Computed values

formula	system	method	remark	result
CdS:Cl (wurtzite, P63mc) with Cl_S on 6.25% of the S sublattice, 1.2×10²¹ cm⁻³	periodic array of neutral dopants, at the undoped r2SCAN+rVV10 lattice, no spin-orbit coupling	LAK on r²SCAN geometries	not checked against measurements	VBM energy of the doped crystal relative to the pristine VBM, after alignment at the host cores -0.047 eV; Bloch character retained by the valence band edge 86 %; VBM weight on Cl 0.3 %; doping-induced conduction band edge shift (aligned at the host cores) -0.149 eV; Bloch character retained by the conduction band edge 97 %; Cl contribution to the conduction band minimum 2.5 %
InGaZnO4 (R3m) with Ti on 4% of the In sites (4.9×10²⁰ cm⁻³)	crystal with Ga and Zn in separate layers, periodic array of neutral dopants, at the undoped r2SCAN lattice, no spin-orbit coupling	LAK on r²SCAN geometries	not checked against measurements	VBM energy of the doped crystal relative to the pristine VBM, after alignment at the host cores 0.004 eV; Bloch character retained by the valence band edge 99 %; VBM weight on Ti 0.0 %; doping-induced conduction band edge shift (aligned at the host cores) 0.018 eV; Bloch character retained by the conduction band edge 99 %; Ti contribution to the conduction band minimum 0.7 %